Computed values

La₁₀Si₈N₃ (P6̄2m, No. 189) by r²SCAN -> average interband contribution to Im(ε) in the 800–2500 nm range 15